Relaxed structures from a DFT study of Si substituting for Al at the coincidence interface of NiAl(110) with N-terminated wurtzite AlN(000-1)

They can include metastable forms and reference structures, such as a clean host or a free molecule. Learned potentials proposed many of the starting structures, and made any amorphous part.

A slab (Al97N44Ni54Si, net moment 6.8 μB), relaxed in r2SCAN with the first 38 atoms held:
196
Lattice="0 8.0993 0 -11.4542 0 0 0 0 35.66" pbc="T T F"
N -9.78 0.406 13.835
N -4.585 1.871 13.835
N -7.696 2.583 13.781
N -10.831 3.317 13.76
N -2.509 4.079 13.802
N -5.62 4.825 13.829
N -8.712 5.543 13.826
N -0.382 6.274 13.809
N -3.549 7.023 13.772
N -6.683 7.758 13.758
N -1.451 1.138 13.863
Al -2.155 5.847 14.304
Al -3.206 0.655 14.429
Al -6.334 1.389 14.372
Al -9.443 2.183 14.405
Al -10.458 5.036 14.375
Al -5.301 6.611 14.374
Al -1.115 2.923 14.454
Al -4.247 3.633 14.496
Al -7.349 4.309 14.469
Al -8.4 7.311 14.474
Al -0.059 8.02 14.504
Ni -9.267 3.592 16.743
Ni -6.362 7.704 16.664
Ni -3.523 7.71 16.779
Al -7.821 1.606 16.923
Al -4.938 1.633 16.898
Al -2.098 1.623 16.938
Ni -6.432 3.643 16.889
Ni -0.684 3.629 16.87
Ni -3.584 3.658 16.941
Ni -9.199 7.661 16.92
Al -10.706 1.596 16.952
Al -10.674 5.668 17.004
Al -7.819 5.661 16.959
Al -4.978 5.652 16.973
Al -2.094 5.662 17.019
Ni -0.631 7.693 16.954
N -6.326 1.444 6.546
N -4.243 3.665 6.541
N -10.491 5.133 6.515
N -0.078 8.073 6.5
N -3.202 0.723 6.624
N -9.449 2.194 6.629
N -1.124 2.918 6.631
N -7.366 4.394 6.619
N -2.156 5.873 6.639
N -5.283 6.605 6.552
N -8.406 7.347 6.626
Al -9.849 0.407 6.948
Al -1.402 1.105 6.947
Al -4.621 1.936 6.921
Al -5.57 4.859 6.919
Al -0.35 6.331 6.904
Al -6.606 7.796 6.928
Al -7.655 2.588 6.962
Al -10.818 3.434 6.965
Al -2.547 4.087 6.974
Al -8.801 5.559 6.952
Al -3.588 7.039 6.976
N -9.772 0.4 8.892
N -1.465 1.147 8.892
N -4.56 1.859 8.895
N -7.714 2.622 8.901
N -10.828 3.327 8.91
N -2.482 4.087 8.912
N -5.63 4.804 8.892
N -8.729 5.556 8.896
N -0.418 6.29 8.902
N -3.518 7.028 8.92
N -6.675 7.759 8.903
Al -3.197 0.696 9.441
Al -6.317 1.422 9.38
Al -9.447 2.153 9.433
Al -1.121 2.892 9.439
Al -4.247 3.627 9.395
Al -7.361 4.376 9.434
Al -10.489 5.109 9.389
Al -2.142 5.844 9.442
Al -5.292 6.57 9.381
Al -8.406 7.315 9.43
Al -0.08 8.052 9.394
N -6.322 1.446 11.326
N -9.449 2.172 11.346
N -4.25 3.654 11.337
N -10.48 5.123 11.338
N -5.29 6.594 11.326
N -8.425 7.333 11.349
N -0.082 8.081 11.344
N -3.198 0.718 11.366
N -1.13 2.911 11.353
N -7.366 4.388 11.355
N -2.156 5.861 11.37
Al -6.671 7.782 11.837
Al -9.792 0.419 11.903
Al -1.453 1.159 11.92
Al -4.584 1.901 11.886
Al -7.701 2.623 11.862
Al -10.831 3.36 11.855
Al -2.51 4.093 11.883
Al -5.62 4.838 11.889
Al -8.735 5.574 11.894
Al -0.396 6.315 11.871
Al -3.549 7.052 11.851
Ni -9.239 1.586 18.945
Ni -6.389 1.629 18.947
Al -10.669 3.629 18.892
Al -7.841 3.628 18.89
Al -4.981 3.641 18.932
Al -2.098 3.642 18.926
Al -10.668 7.684 18.941
Al -7.79 7.687 18.892
Al -4.977 7.698 18.854
Al -2.121 7.694 18.912
Ni -3.549 1.632 18.976
Ni -0.671 1.609 18.972
Ni -6.404 5.649 19.005
Ni -9.223 5.662 18.997
Ni -3.56 5.67 18.976
Ni -0.651 5.667 18.978
Ni -9.246 3.633 20.929
Ni -0.655 3.637 20.932
Ni -6.391 7.687 20.928
Ni -3.548 7.69 20.931
Al -10.677 1.612 20.958
Al -7.822 1.609 20.961
Al -4.972 1.613 20.963
Al -2.101 1.614 20.968
Ni -6.407 3.638 20.972
Ni -3.537 3.642 20.97
Al -10.679 5.66 20.988
Al -7.827 5.662 21.003
Al -4.967 5.666 20.989
Al -2.096 5.666 20.981
Ni -9.238 7.687 20.977
Ni -0.666 7.691 20.962
Ni -9.253 1.594 22.979
Ni -6.395 1.618 22.971
Ni -3.545 1.617 22.968
Ni -0.65 1.599 22.968
Al -10.674 3.635 22.977
Al -7.844 3.633 22.993
Al -4.975 3.637 22.993
Al -2.075 3.639 22.977
Ni -6.4 5.644 23.011
Ni -9.264 5.671 23.039
Ni -3.533 5.651 22.998
Ni -0.646 5.669 23.016
Al -10.679 7.683 22.994
Al -7.81 7.684 23.005
Al -4.976 7.684 22.984
Al -2.107 7.683 22.984
Al -2.111 1.609 24.938
Al -10.682 1.639 25.014
Al -7.811 1.606 24.988
Al -4.984 1.625 25.01
Ni -9.242 3.629 25.03
Ni -3.528 3.645 24.979
Ni -0.632 3.627 25.001
Ni -6.437 3.65 25.038
Al -7.822 5.672 25.03
Al -4.974 5.671 25.023
Al -2.089 5.679 24.998
Ni -9.264 7.685 25.045
Ni -3.576 7.695 25.015
Ni -0.622 7.689 25.011
Al -10.68 5.623 25.093
Ni -6.392 7.694 25.063
Ni -9.257 1.585 26.927
Ni -0.737 1.638 26.92
Al -2.074 3.687 26.939
Al -2.097 7.704 26.945
Ni -3.497 1.626 26.969
Ni -6.423 1.674 27.026
Al -4.929 3.668 26.974
Ni -9.184 5.725 27.038
Ni -6.429 5.675 27.047
Ni -3.527 5.715 27.015
Ni -10.634 3.663 27.094
Ni -0.679 5.718 27.058
Al -10.643 7.7 27.144
Al -7.822 7.744 27.119
Al -5.025 7.722 27.138
Al -7.941 3.571 27.16
Al -10.754 1.852 28.796
Ni -3.453 3.645 28.912
Ni -0.886 3.629 28.917
Ni -6.179 3.744 28.893
Ni -3.425 7.796 28.919
Ni -0.813 7.858 28.895
Al -4.924 1.667 29.019
Si -2.142 1.664 29.006
Al -10.653 5.413 28.963
Al -7.88 5.435 29.068
Al -4.879 5.723 29.102
Al -2.085 5.74 29.157

A slab (Al97N44Ni54Si, net moment 6.8 μB), relaxed in r2SCAN with the first 38 atoms held:
196
Lattice="0 8.0993 0 -11.4542 0 0 0 0 35.66" pbc="T T F"
N -9.78 0.406 13.835
N -4.585 1.871 13.835
N -7.696 2.583 13.781
N -10.831 3.317 13.76
N -2.509 4.079 13.802
N -5.62 4.825 13.829
N -8.712 5.543 13.826
N -0.382 6.274 13.809
N -3.549 7.023 13.772
N -6.683 7.758 13.758
N -1.451 1.138 13.863
Al -2.155 5.847 14.304
Al -3.206 0.655 14.429
Al -6.334 1.389 14.372
Al -9.443 2.183 14.405
Al -10.458 5.036 14.375
Al -5.301 6.611 14.374
Al -1.115 2.923 14.454
Al -4.247 3.633 14.496
Al -7.349 4.309 14.469
Al -8.4 7.311 14.474
Al -0.059 8.02 14.504
Ni -9.267 3.592 16.743
Ni -6.362 7.704 16.664
Ni -3.523 7.71 16.779
Al -7.821 1.606 16.923
Al -4.938 1.633 16.898
Al -2.098 1.623 16.938
Ni -6.432 3.643 16.889
Ni -0.684 3.629 16.87
Ni -3.584 3.658 16.941
Ni -9.199 7.661 16.92
Al -10.706 1.596 16.952
Al -10.674 5.668 17.004
Al -7.819 5.661 16.959
Al -4.978 5.652 16.973
Al -2.094 5.662 17.019
Ni -0.631 7.693 16.954
N -6.326 1.444 6.546
N -4.243 3.665 6.539
N -10.491 5.133 6.515
N -0.078 8.073 6.5
N -3.202 0.723 6.624
N -9.449 2.193 6.629
N -1.124 2.918 6.631
N -7.367 4.394 6.619
N -2.156 5.873 6.64
N -5.283 6.605 6.552
N -8.406 7.347 6.626
Al -9.85 0.406 6.948
Al -1.402 1.105 6.947
Al -4.621 1.937 6.921
Al -5.57 4.858 6.918
Al -0.35 6.331 6.904
Al -6.605 7.797 6.928
Al -7.655 2.588 6.962
Al -10.818 3.434 6.965
Al -2.547 4.087 6.973
Al -8.801 5.558 6.952
Al -3.589 7.039 6.977
N -9.772 0.4 8.892
N -1.465 1.147 8.892
N -4.56 1.859 8.894
N -7.714 2.622 8.901
N -10.828 3.327 8.909
N -2.482 4.088 8.911
N -5.63 4.804 8.892
N -8.729 5.556 8.896
N -0.418 6.29 8.902
N -3.518 7.028 8.92
N -6.675 7.759 8.903
Al -3.197 0.696 9.441
Al -6.317 1.422 9.38
Al -9.447 2.153 9.433
Al -1.121 2.893 9.439
Al -4.247 3.627 9.395
Al -7.361 4.376 9.434
Al -10.489 5.109 9.389
Al -2.142 5.844 9.442
Al -5.292 6.57 9.38
Al -8.406 7.314 9.431
Al -0.08 8.052 9.394
N -6.322 1.446 11.326
N -9.449 2.172 11.346
N -4.25 3.654 11.337
N -10.48 5.123 11.338
N -5.29 6.594 11.326
N -8.425 7.333 11.349
N -0.082 8.081 11.344
N -3.198 0.718 11.366
N -1.13 2.911 11.352
N -7.366 4.388 11.355
N -2.156 5.861 11.37
Al -6.671 7.783 11.837
Al -9.792 0.42 11.903
Al -1.453 1.159 11.92
Al -4.584 1.901 11.886
Al -7.701 2.623 11.862
Al -10.831 3.36 11.855
Al -2.51 4.093 11.883
Al -5.62 4.838 11.889
Al -8.735 5.574 11.894
Al -0.396 6.315 11.871
Al -3.549 7.052 11.851
Ni -9.242 1.586 18.948
Al -10.672 3.628 18.893
Al -7.841 3.628 18.89
Al -4.978 3.64 18.932
Al -2.097 3.641 18.926
Al -10.671 7.685 18.941
Al -7.79 7.687 18.893
Al -4.974 7.698 18.853
Al -2.12 7.695 18.911
Ni -6.388 1.629 18.951
Ni -3.546 1.633 18.979
Ni -0.673 1.609 18.976
Ni -6.402 5.649 19.002
Ni -9.226 5.662 18.993
Ni -3.557 5.671 18.974
Ni -0.652 5.666 18.976
Ni -9.252 3.635 20.928
Ni -0.659 3.637 20.937
Ni -6.384 7.689 20.925
Ni -3.54 7.691 20.933
Al -10.684 1.613 20.965
Al -7.825 1.609 20.96
Al -4.965 1.613 20.965
Al -2.098 1.614 20.979
Ni -6.404 3.639 20.968
Ni -3.53 3.641 20.971
Al -10.685 5.659 20.984
Al -7.828 5.664 20.991
Al -4.96 5.666 20.983
Al -2.095 5.665 20.984
Ni -9.246 7.687 20.974
Ni -0.67 7.689 20.964
Ni -9.261 1.592 22.979
Ni -6.39 1.616 22.963
Ni -3.541 1.616 22.981
Ni -0.65 1.601 22.995
Al -10.679 3.634 22.986
Al -7.843 3.632 22.977
Al -4.973 3.635 22.99
Al -2.075 3.638 22.995
Ni -6.392 5.646 22.983
Ni -9.269 5.672 23.014
Ni -3.531 5.651 22.999
Ni -0.65 5.669 23.019
Al -10.682 7.684 22.999
Al -7.809 7.684 22.986
Al -4.971 7.685 22.988
Al -2.108 7.684 22.994
Al -10.656 1.645 25.045
Al -7.814 1.617 24.964
Al -4.996 1.618 25.017
Al -2.114 1.61 24.959
Ni -9.225 3.633 25.015
Ni -6.442 3.641 25.03
Ni -3.556 3.642 24.992
Ni -0.624 3.634 25.039
Al -7.816 5.656 24.984
Al -4.986 5.669 25.014
Al -2.097 5.675 25.003
Ni -9.233 7.681 25.043
Ni -3.58 7.692 25.034
Ni -0.622 7.689 25.025
Al -10.664 5.623 25.085
Ni -6.417 7.69 25.07
Ni -0.714 1.643 26.922
Ni -9.177 1.513 26.976
Ni -3.53 1.61 26.97
Al -4.969 3.655 26.977
Al -2.113 3.666 26.956
Ni -6.469 5.717 27.037
Ni -3.562 5.714 27.003
Ni -0.675 5.683 27.024
Ni -9.125 5.788 27.016
Si -7.817 7.724 26.986
Al -2.092 7.703 26.978
Ni -6.485 1.613 27.05
Ni -10.559 3.657 27.11
Al -10.644 7.697 27.113
Al -5.042 7.72 27.137
Al -7.947 3.581 27.155
Al -10.764 1.841 28.812
Ni -6.207 3.75 28.897
Ni -3.494 3.692 28.905
Ni -0.83 3.697 28.862
Al -10.644 5.503 28.944
Ni -3.471 7.74 28.91
Ni -0.739 7.747 28.889
Al -4.915 1.682 29.03
Al -2.114 1.656 29.143
Al -7.901 5.443 29.088
Al -4.91 5.722 29.105
Al -2.1 5.728 29.159

A slab (Al97N44Ni54Si, net moment 6.8 μB), relaxed in r2SCAN with the first 38 atoms held:
196
Lattice="0 8.0993 0 -11.4542 0 0 0 0 35.66" pbc="T T F"
N -9.78 0.406 13.835
N -4.585 1.871 13.835
N -7.696 2.583 13.781
N -10.831 3.317 13.76
N -2.509 4.079 13.802
N -5.62 4.825 13.829
N -8.712 5.543 13.826
N -0.382 6.274 13.809
N -3.549 7.023 13.772
N -6.683 7.758 13.758
N -1.451 1.138 13.863
Al -2.155 5.847 14.304
Al -3.206 0.655 14.429
Al -6.334 1.389 14.372
Al -9.443 2.183 14.405
Al -10.458 5.036 14.375
Al -5.301 6.611 14.374
Al -1.115 2.923 14.454
Al -4.247 3.633 14.496
Al -7.349 4.309 14.469
Al -8.4 7.311 14.474
Al -0.059 8.02 14.504
Ni -9.267 3.592 16.743
Ni -6.362 7.704 16.664
Ni -3.523 7.71 16.779
Al -7.821 1.606 16.923
Al -4.938 1.633 16.898
Al -2.098 1.623 16.938
Ni -6.432 3.643 16.889
Ni -0.684 3.629 16.87
Ni -3.584 3.658 16.941
Ni -9.199 7.661 16.92
Al -10.706 1.596 16.952
Al -10.674 5.668 17.004
Al -7.819 5.661 16.959
Al -4.978 5.652 16.973
Al -2.094 5.662 17.019
Ni -0.631 7.693 16.954
N -6.326 1.444 6.546
N -4.242 3.665 6.54
N -10.492 5.133 6.516
N -0.078 8.073 6.5
N -3.202 0.723 6.625
N -9.449 2.194 6.63
N -1.124 2.918 6.631
N -7.367 4.394 6.618
N -2.156 5.873 6.64
N -5.283 6.605 6.553
N -8.406 7.347 6.626
Al -9.85 0.406 6.948
Al -1.402 1.105 6.947
Al -4.622 1.937 6.921
Al -5.57 4.859 6.919
Al -0.35 6.332 6.904
Al -6.606 7.797 6.928
Al -7.655 2.588 6.962
Al -10.818 3.434 6.965
Al -2.547 4.087 6.974
Al -8.8 5.559 6.952
Al -3.589 7.039 6.977
N -9.772 0.4 8.892
N -1.465 1.147 8.892
N -4.56 1.859 8.895
N -7.714 2.622 8.901
N -10.828 3.327 8.91
N -2.482 4.088 8.912
N -5.63 4.804 8.892
N -8.729 5.556 8.896
N -0.418 6.29 8.902
N -3.518 7.028 8.921
N -6.675 7.759 8.903
Al -3.197 0.696 9.441
Al -6.317 1.422 9.38
Al -9.447 2.153 9.433
Al -1.122 2.893 9.439
Al -4.247 3.627 9.395
Al -7.361 4.376 9.434
Al -10.489 5.109 9.389
Al -2.142 5.844 9.442
Al -5.292 6.57 9.381
Al -8.406 7.315 9.431
Al -0.08 8.052 9.394
N -6.322 1.446 11.326
N -9.449 2.172 11.346
N -4.25 3.654 11.337
N -10.48 5.123 11.338
N -5.29 6.594 11.326
N -8.425 7.333 11.349
N -0.082 8.081 11.344
N -3.198 0.718 11.366
N -1.13 2.911 11.353
N -7.366 4.388 11.355
N -2.156 5.861 11.37
Al -6.671 7.783 11.837
Al -9.792 0.419 11.903
Al -1.453 1.159 11.92
Al -4.584 1.901 11.886
Al -7.701 2.623 11.862
Al -10.831 3.36 11.855
Al -2.51 4.093 11.883
Al -5.62 4.838 11.889
Al -8.735 5.574 11.894
Al -0.396 6.315 11.871
Al -3.549 7.052 11.851
Ni -9.24 1.585 18.945
Ni -6.388 1.629 18.949
Al -10.671 3.628 18.892
Al -7.84 3.627 18.89
Al -4.979 3.64 18.932
Al -2.098 3.64 18.927
Al -10.669 7.684 18.941
Al -7.79 7.686 18.893
Al -4.976 7.698 18.853
Al -2.121 7.694 18.911
Ni -3.549 1.632 18.977
Ni -0.672 1.608 18.974
Ni -6.403 5.649 19.002
Ni -9.223 5.661 18.995
Ni -3.56 5.67 18.975
Ni -0.652 5.665 18.977
Ni -9.248 3.634 20.924
Ni -0.658 3.635 20.935
Ni -6.387 7.689 20.928
Ni -3.547 7.688 20.93
Al -10.68 1.611 20.962
Al -7.822 1.609 20.961
Al -4.969 1.612 20.966
Al -2.102 1.612 20.971
Ni -6.404 3.638 20.968
Ni -3.536 3.64 20.973
Al -10.682 5.659 20.985
Al -7.826 5.662 20.998
Al -4.964 5.664 20.986
Al -2.097 5.663 20.982
Ni -9.24 7.689 20.978
Ni -0.668 7.687 20.962
Ni -9.253 1.592 22.98
Ni -6.392 1.611 22.973
Ni -3.542 1.613 22.975
Ni -0.658 1.599 22.976
Al -10.679 3.632 22.978
Al -7.841 3.629 22.984
Al -4.974 3.632 22.997
Al -2.077 3.637 22.988
Ni -6.392 5.641 22.999
Ni -3.534 5.646 23
Ni -9.266 5.669 23.023
Ni -0.65 5.666 23.015
Al -10.682 7.68 22.996
Al -7.809 7.68 22.999
Al -4.972 7.681 22.989
Al -2.11 7.68 22.985
Al -10.68 1.632 25.003
Al -7.815 1.597 24.988
Al -4.985 1.619 25.013
Al -2.114 1.61 24.951
Ni -9.237 3.618 25.01
Ni -6.441 3.636 25.038
Ni -3.538 3.646 24.996
Ni -0.629 3.631 25.032
Al -7.813 5.661 25.005
Al -4.982 5.669 25.024
Al -2.093 5.673 25
Ni -9.254 7.669 25.045
Ni -3.566 7.69 25.026
Ni -0.634 7.683 25.016
Al -10.674 5.617 25.077
Ni -6.398 7.686 25.063
Ni -9.27 1.569 26.924
Ni -0.708 1.638 26.912
Ni -3.511 1.624 26.97
Ni -6.433 1.672 27.025
Al -4.954 3.669 26.986
Al -2.097 3.669 26.971
Ni -9.158 5.72 27.004
Ni -3.535 5.719 27.001
Ni -0.68 5.693 27.033
Al -2.088 7.713 26.981
Al -7.959 3.552 27.149
Ni -10.607 3.662 27.105
Ni -6.45 5.699 27.059
Al -10.642 7.692 27.107
Al -7.821 7.747 27.145
Al -5.026 7.733 27.125
Al -10.775 1.834 28.817
Ni -3.505 3.707 28.919
Ni -0.832 3.711 28.894
Ni -6.238 3.797 28.903
Si -7.915 5.365 28.941
Al -10.615 5.491 28.934
Ni -0.729 7.745 28.897
Ni -3.46 7.752 28.912
Al -4.926 1.693 29.018
Al -2.113 1.664 29.15
Al -4.9 5.754 29.087
Al -2.099 5.74 29.176

A slab (Al97N44Ni54Si, net moment 6.8 μB), relaxed in r2SCAN with the first 38 atoms held:
196
Lattice="0 8.0993 0 -11.4542 0 0 0 0 35.66" pbc="T T F"
N -9.78 0.406 13.835
N -4.585 1.871 13.835
N -7.696 2.583 13.781
N -10.831 3.317 13.76
N -2.509 4.079 13.802
N -5.62 4.825 13.829
N -8.712 5.543 13.826
N -0.382 6.274 13.809
N -3.549 7.023 13.772
N -6.683 7.758 13.758
N -1.451 1.138 13.863
Al -2.155 5.847 14.304
Al -3.206 0.655 14.429
Al -6.334 1.389 14.372
Al -9.443 2.183 14.405
Al -10.458 5.036 14.375
Al -5.301 6.611 14.374
Al -1.115 2.923 14.454
Al -4.247 3.633 14.496
Al -7.349 4.309 14.469
Al -8.4 7.311 14.474
Al -0.059 8.02 14.504
Ni -9.267 3.592 16.743
Ni -6.362 7.704 16.664
Ni -3.523 7.71 16.779
Al -7.821 1.606 16.923
Al -4.938 1.633 16.898
Al -2.098 1.623 16.938
Ni -6.432 3.643 16.889
Ni -0.684 3.629 16.87
Ni -3.584 3.658 16.941
Ni -9.199 7.661 16.92
Al -10.706 1.596 16.952
Al -10.674 5.668 17.004
Al -7.819 5.661 16.959
Al -4.978 5.652 16.973
Al -2.094 5.662 17.019
Ni -0.631 7.693 16.954
N -6.326 1.444 6.546
N -4.243 3.665 6.54
N -10.492 5.133 6.515
N -0.078 8.073 6.5
N -3.202 0.723 6.625
N -9.449 2.193 6.63
N -1.124 2.918 6.63
N -7.367 4.394 6.619
N -2.156 5.873 6.64
N -5.283 6.605 6.552
N -8.406 7.347 6.626
Al -9.85 0.406 6.948
Al -1.402 1.105 6.947
Al -4.622 1.937 6.921
Al -5.57 4.859 6.918
Al -0.35 6.331 6.904
Al -6.605 7.796 6.928
Al -7.655 2.588 6.962
Al -10.818 3.434 6.965
Al -2.547 4.087 6.973
Al -8.801 5.558 6.952
Al -3.589 7.039 6.977
N -9.772 0.4 8.892
N -1.465 1.147 8.892
N -4.56 1.859 8.895
N -7.714 2.622 8.901
N -10.828 3.327 8.91
N -2.482 4.088 8.911
N -5.63 4.804 8.892
N -8.729 5.556 8.896
N -0.418 6.289 8.902
N -3.518 7.028 8.921
N -6.675 7.758 8.903
Al -3.197 0.696 9.441
Al -6.317 1.422 9.38
Al -9.447 2.153 9.433
Al -1.122 2.893 9.438
Al -4.247 3.627 9.395
Al -7.361 4.376 9.434
Al -10.489 5.109 9.389
Al -2.142 5.844 9.442
Al -5.292 6.57 9.381
Al -8.406 7.314 9.431
Al -0.08 8.052 9.394
N -6.322 1.446 11.326
N -9.449 2.172 11.346
N -4.25 3.654 11.337
N -10.48 5.123 11.338
N -5.29 6.594 11.326
N -8.425 7.332 11.349
N -0.082 8.081 11.344
N -3.198 0.718 11.366
N -1.13 2.911 11.352
N -7.366 4.388 11.355
N -2.156 5.861 11.37
Al -6.671 7.782 11.837
Al -9.792 0.419 11.903
Al -1.453 1.159 11.92
Al -4.584 1.901 11.886
Al -7.701 2.623 11.862
Al -10.831 3.359 11.855
Al -2.51 4.093 11.882
Al -5.62 4.838 11.889
Al -8.735 5.574 11.894
Al -0.396 6.315 11.871
Al -3.549 7.052 11.851
Ni -9.239 1.586 18.946
Ni -6.391 1.63 18.949
Al -10.67 3.628 18.893
Al -7.842 3.628 18.891
Al -4.981 3.64 18.932
Al -2.097 3.641 18.927
Al -10.667 7.684 18.94
Al -7.791 7.687 18.894
Al -4.978 7.698 18.853
Al -2.122 7.695 18.908
Ni -3.549 1.633 18.978
Ni -0.67 1.609 18.974
Ni -6.406 5.648 19.004
Ni -9.223 5.661 18.996
Ni -3.561 5.671 18.976
Ni -0.65 5.666 18.977
Ni -9.249 3.633 20.93
Ni -0.654 3.637 20.941
Ni -6.392 7.688 20.928
Ni -3.547 7.69 20.926
Al -10.678 1.612 20.961
Al -7.825 1.608 20.965
Al -4.972 1.613 20.963
Al -2.099 1.614 20.968
Ni -6.407 3.637 20.971
Ni -3.536 3.641 20.971
Al -10.679 5.658 20.986
Al -7.828 5.662 21.003
Al -4.968 5.665 20.985
Al -2.096 5.664 20.977
Ni -9.24 7.686 20.978
Ni -0.665 7.688 20.953
Ni -9.262 1.598 22.985
Ni -6.391 1.62 22.971
Ni -3.542 1.615 22.962
Ni -0.651 1.601 22.972
Al -10.687 3.635 22.997
Al -7.844 3.632 22.985
Al -4.965 3.636 22.997
Al -2.075 3.638 22.987
Ni -6.394 5.643 23.005
Ni -9.269 5.669 23.034
Ni -3.533 5.65 22.985
Ni -0.648 5.666 23.005
Al -10.683 7.684 22.995
Al -7.811 7.686 23.004
Al -4.972 7.685 22.985
Al -2.107 7.682 22.976
Al -2.114 1.592 24.926
Al -7.813 1.602 24.987
Al -4.978 1.622 25.007
Al -10.69 1.653 25.027
Ni -9.229 3.632 25.014
Ni -6.435 3.645 25.022
Ni -3.499 3.646 25.023
Al -7.818 5.674 25.016
Al -4.972 5.67 25.014
Al -2.1 5.693 24.973
Ni -9.271 7.686 25.042
Ni -3.568 7.692 25.025
Ni -0.628 7.688 25.017
Ni -0.685 3.645 25.095
Al -10.679 5.618 25.084
Ni -6.386 7.694 25.061
Ni -9.256 1.575 26.931
Ni -0.781 1.709 26.921
Si -2.14 3.673 26.932
Ni -6.416 1.659 27.023
Ni -3.479 1.658 26.964
Al -4.965 3.66 26.959
Ni -0.74 5.632 27.009
Ni -9.17 5.714 27.023
Ni -6.432 5.669 27.035
Ni -3.504 5.672 27.001
Al -2.089 7.709 26.975
Al -7.93 3.56 27.145
Ni -10.565 3.658 27.105
Al -10.652 7.69 27.106
Al -7.821 7.737 27.111
Al -5.015 7.714 27.124
Al -10.788 1.806 28.8
Ni -3.456 3.677 28.833
Ni -0.875 3.677 28.766
Ni -6.188 3.73 28.89
Al -10.683 5.514 28.937
Ni -3.455 7.725 28.912
Ni -0.74 7.731 28.889
Al -4.904 1.659 29.014
Al -7.894 5.418 29.06
Al -4.897 5.71 29.088
Al -2.112 1.63 29.185
Al -2.092 5.724 29.199
